r2SCAN+rVV10 gives WO2F2 in Cmcm (at 600 K) a median speed (heat carriers along the best direction) of 2.6 km/s and a median lifetime (heat carriers along the best direction) of 0.97 ps.
r2SCAN with spin–orbit coupling gives CB electrons in Al1 Ba2 Bi1 O6 in Fm3̄m (remark: The undoped crystal's own electrons and holes change the coefficient by 10 μV/K or more up to 10¹⁸ per cm³ at 600 K and up to 10¹⁹ at 900 K, and the second set's often at heavier doping and lower temperature too. Those values hang on the gap, and on giving electrons and holes the same relaxation time. r2SCAN usually makes a gap too narrow. HSE06 gives these bands a gap of 1.24 eV) a highest power factor over relaxation time (300 K) of 1.4 ×10¹⁰ W/(m K² s), a highest power factor over relaxation time (600 K) of 4.0 ×10¹⁰ W/(m K² s) and a highest power factor over relaxation time (900 K) of 7.1 ×10¹⁰ W/(m K² s).
r2SCAN with spin–orbit coupling predicts that free holes in Ca2 Ga2 S3 Se2 in P3̄m1 has a highest power factor over relaxation time (300 K) of 5.5 ×10¹⁰ W/(m K² s), a highest power factor over relaxation time (600 K) of 13 ×10¹⁰ W/(m K² s) and a highest power factor over relaxation time (900 K) of 19 ×10¹⁰ W/(m K² s).
r2SCAN+rVV10 predicts that Na2CdTeS in P3m1 has a mean on site force constant (Na) of 38 N/m, a mean on site force constant (Cd) of 78 N/m, a mean on site force constant (Te) of 78 N/m and a mean on site force constant (S) of 86 N/m.
r2SCAN with spin–orbit coupling gives CB electrons in tetragonal dimagnesium titanate (remark: The electrons are so heavy that they may hop rather than move in bands, which the calculation assumes) a Seebeck coefficient at 900 K (doping 1e+18 per cm³) of -845 μV/K, a Seebeck coefficient at 900 K (doping 1e+19 per cm³) of -646 μV/K, a Seebeck coefficient at 900 K (doping 1e+20 per cm³) of -448 μV/K and a Seebeck coefficient at 900 K (doping 1e+21 per cm³) of -251 μV/K.
r2SCAN+rVV10 predicts that orthorhombic plumbous chloride has a mean on site force constant (Pb) of 55 N/m and a mean on site force constant (Cl) of 49 N/m.
HSE06 with spin–orbit coupling gives free holes in rhenium nitride tetrachloride in I4 a highest power factor over relaxation time (300 K) of 31 ×10¹⁰ W/(m K² s), a highest power factor over relaxation time (600 K) of 45 ×10¹⁰ W/(m K² s) and a highest power factor over relaxation time (900 K) of 46 ×10¹⁰ W/(m K² s).
r2SCAN with spin–orbit coupling gives electrons in Dy2NiAs2 in P63/mmc (remark: The undoped crystal's own electrons and holes change the coefficient by 10 μV/K or more up to 10²¹ per cm³ at 300 K, up to 10²¹ at 600 K and up to 10²¹ at 900 K, and the second set's often at heavier doping and lower temperature too. Those values hang on the overlap, and on giving electrons and holes the same relaxation time. r2SCAN can close a real gap. In the DFT code and without spin-orbit coupling, HSE06 gives these bands no gap) a Seebeck coefficient at 300 K (doping 1e+18 per cm³) of -8 μV/K, a Seebeck coefficient at 300 K (doping 1e+19 per cm³) of -9 μV/K, a Seebeck coefficient at 300 K (doping 1e+20 per cm³) of -10 μV/K and a Seebeck coefficient at 300 K (doping 1e+21 per cm³) of -18 μV/K.
r2SCAN+rVV10 gives Ba1 Ca2 Te3 in P3̄m1 a vibrational free energy (50 K) of 19 meV/atom, a vibrational free energy (100 K) of 13 meV/atom, a vibrational free energy (200 K) of -15 meV/atom, a vibrational free energy (298 K) of -55 meV/atom, a vibrational free energy (600 K) of -220 meV/atom and a vibrational free energy (1000 K) of -499 meV/atom.
r2SCAN predicts that stannite Cu₂CoSiS₄ has a rms displacement along one axis at 0 K (Cu) of 0.051 Å, a rms displacement along one axis at 0 K (Co) of 0.046 Å, a rms displacement along one axis at 0 K (Si) of 0.047 Å and a rms displacement along one axis at 0 K (S) of 0.048 Å.
r2SCAN predicts that half-Heusler ZrCoAs has an isochoric specific heat at 298 K of 0.306 J/(g K).
r2SCAN+rVV10 predicts that Pt1 Se4 in P2₁/c (remark: without LO-TO splitting) has a top optical phonon of 261 cm⁻¹.